Computed values

Within optB88-vdW//rev-vdW-DF2, Mo(CO)6(ads) on Si-terminated t-MoSi2(112) (Cl precoverage = 2.4 nm⁻²) (simulation cell of 1.65 nm² in the surface plane) (remark: the same calculation in rev-vdW-DF2 missed its lab check on clean surfaces) is found to have a ΔE_ads (negative for stable adsorption) of -0.71 eV.
The reaction O-Zr(C5H5)(NMe2)2* → O-Zr(C5H5)(NMeCH2)* + HNMe2 (hydrogen transfer between ligands; following O-H* + ZrCp(NMe2)3 → O-Zr(C5H5)(NMe2)2* + HNMe2; the grafted Zr is bonded to one O of the surface) on α-cristobalite SiO₂(101) surface with a single-silanol density of 4.9 nm⁻² (1.63 nm² simulation cell) was studied in HSE06-D3(BJ)//r2SCAN+rVV10 (remark: not checked against measurements), where its ΔE(ads. products), pre-desorption reaction energy equals 0.59 eV.
Within r2SCAN + one-dimensional multiphonon theory with HSE06 coupling, Na at the Hf position in monoclinic HfO₂ (total magnetization (μB): 1 for q = 0, 0 for q = -1, metastable minimum for q = 0) (remark: the host also self-traps holes; from an extrapolated curve; near or past the s-wave limit, so it only shows fast capture; such values missed their lab check badly, and real capture can be far faster) is found to have a direct nonradiative multiphonon hole capture cross section at T = 300 K, initial charge state -1 of 3.6e-15 cm².
Within HSE06 hybrid DFT, O vacancy in the vicinity of the a-InGaZnO₄/a-SiO₂ interface (depth in a-InGaZnO₄ = 0.7 Å, relative to interface 2) (remark: one site in one model; shallow levels aren't counted; a lower structure may be missing) is found to have a q for E_VBM ≤ EF ≤ E_CBM in a-InGaZnO₄ of 2 e.
An O atom (bonded to 3 Hf at 2.06 to 2.16 Å; 4.4 Å into the monoclinic HfO2(010) from the electrode's outer plane) in a stack of monoclinic HfO2(010) between TiN(001) electrodes was studied in PBEsol ΔSCF on r2SCAN geometries (remark: atoms' shifts narrowly missed their lab check; one small model of the interface; the stack has a lower, rebuilt form; the shift's zero is unsure by a few tenths of an eV), where its O 1s binding energy shift relative to the average in monoclinic HfO₂(010) at 3 to 5.5 Å from the metal equals 0.10 eV, its O 1s initial-state shift with respect to the average binding energy in monoclinic HfO₂(010) at 3–5.5 Å from the metal equals 0.02 eV and its ΔBE_final-state(O 1s) (reference: mean line in m-HfO₂(010), 3–5.5 Å from the metal) equals 0.08 eV.
the reaction CH2* → CH* + H* on Si-terminated TaSi2(10-12) was studied in harmonic transition-state theory on rev-vdW-DF2 (remark: this method missed its lab check on barriers; the surface itself rearranges), where its log10 of the forward rate constant in s⁻¹ at 200 °C equals 8.4, its log10 of the forward rate constant in s⁻¹ at 300 °C equals 9.2 and its log10 of the forward rate constant in s⁻¹ at 400 °C equals 9.8.
Within a collision-limit estimate on ωB97M-V//PBE0-D3(BJ), the gas-phase reaction [PbMe2]2 → 2 PbMe2 (remark: not checked against measurements; at the collision or kT/h limit) is found to have a log₁₀ of the upper-bound high-pressure-limit rate coefficient in s⁻¹ at 300 °C of 13.1 and a log₁₀ of the upper-bound high-pressure-limit rate coefficient in s⁻¹ at 400 °C of 13.1.
Ag at the C position in 4H-SiC (space group P6₃mc) (4H, hexagonal C site, charge state +3) was studied in DFT (PBEsol) (remark: from a small supercell, whose images affect the defect strongly), where its on-site force constant of Ag along the softest direction equals 11.7 eV/Å², its on-site force constant of Ag along the intermediate principal axis equals 11.7 eV/Å² and its maximum principal value of the onsite force-constant tensor Φii of the silver atom equals 13.5 eV/Å².
Within RPBE//rev-vdW-DF2, the reaction SiBr2Cl2* → SiBrCl2* + Br* on Si-terminated C54-TiSi2(111) (remark: the reactant is unbound in this method, so this means little) is found to have an activation barrier relative to the adsorbed reactant of 0.67 eV.
Within CCSD(T)//ωB97X-D3(BJ), dissociative electron attachment to gas-phase TiCl(NH₂)₂ yielding Cl⁻ and Ti(NH₂)₂ (remark: not checked against measurements) is found to have a thermochemical threshold at 0 K of 1.63 eV.
Within r2SCAN+rVV10, a C atom (bonded to 2 H and 2 C; C-C 1.48 to 1.52 Å) of intact adsorbed butanal on a-Al₂O₃ with OH coverage of 7.2 nm⁻² (coverage 0.90 × 10¹⁴ cm⁻²) (remark: one small patch, and a learned potential made the glass; the surface is metastable, as it has a lower form) is found to have a C-H bond distance of 1.10 Å and a z − z(top heavy atom of the adsorbate-free surface) of 2.0 Å.
the gas-phase dissociation VF3 → VF2 + F was studied in CCSD(T)//ωB97X-D3(BJ) (remark: not checked against measurements), where its dissociation energy at 0 K equals 5.23 eV.
Within one-shot HSE06 on r2SCAN+rVV10 orbitals and geometries, a freestanding (001)-oriented tetragonal Hf₀.₅Zr₀.₅O₂ (P42/nmc) thin film with a thickness of 6 cation layers (indexed using lattice parameters 3.6, 3.6 and 5.2 Å, alternating planes of hafnium and zirconium, uptake of 1 NH₃ per 26 Å² cell on each face) (remark: not checked against measurements; the film left that phase as it relaxed, and what it became depends on the search; sensitive to the arrangement of H; the k-mesh can miss a band edge) is found to have a mean ionization potential (IP) of the top and bottom surfaces of 6.09 eV, an electron affinity averaged over both surfaces of 0.33 eV and a theoretical energy band gap (counting any surface states) of 5.8 eV.
Within r2SCAN on r2SCAN+rVV10 geometries, a free-standing (001) film of 6 cation layers cut from polar orthorhombic (Pca21) ZrO2 (polar axis c, with 2 NH3 taken up on each face per 27 Å² cell, faces named by its polarization as cut) (remark: not checked against measurements; the film left that phase as it relaxed, and what it became depends on the search; sensitive to the arrangement of H) is found to have a vacuum level step across the film (positive-polarization side minus negative-polarization side) of -1.21 eV.
the reaction Mo(CH3C(O)CC(CH3)O)(acac)* → Mo(acac)* + CH3C(O)CC(CH3)O* on Mo(110) (acac: acetylacetonate) was studied in rev-vdW-DF2 (remark: the barrier may be too low, as DFT didn't follow the whole path; the barrier may be far too high, as the path may not begin at the reactant's lowest pose; DFT didn't follow the whole path), where its molybdenum-oxygen distance in the activated complex (bond being broken) equals 2.73 Å, its imaginary frequency of the transition state (magnitude, rigid slab) equals 90 1/cm, its net Bader charge on the adsorbate in the activated complex equals -2.86 e and its E_ZPE(TS) − E_ZPE(IS) equals -0.07 eV.
The etch step (*Si)3Si(NH2) + H2O(g) → (*Si)2Si(NH2)(OH) + *SiH (H2O breaking the Si-Si back bond) on (111) surface of silicon with every outermost atom terminated by a single hydrogen atom (lateral cell size: 1.15 nm²) was studied in transition-state theory on HSE06-D3(BJ)//r2SCAN+rVV10 with a CCSD(T) cluster correction (remark: r2SCAN+rVV10 missed its lab check on barriers), where its log base 10 of the number of barrier crossings per second per open site from the gas at 25 °C and 1 Torr equals -30.1, its log base 10 of the number of barrier crossings per second per open site from the gas at 250 °C and 1 Torr equals -16.5, its log base 10 of the number of barrier crossings per second per open site from the gas at 600 °C and 1 Torr equals -9.2, its common logarithm of the rate coefficient in s⁻¹ for crossing the barrier from the adsorbed state at 25 °C equals -24.2 and its common logarithm of the rate coefficient in s⁻¹ for crossing the barrier from the adsorbed state at 250 °C equals -9.3.